DFT results

Compound, Method, Intrinsic coercive field [MV/cm]
cation-ordered orthorhombic zinc titanium nitride, a switching path (energies and Berry phases in r²SCAN), 20.4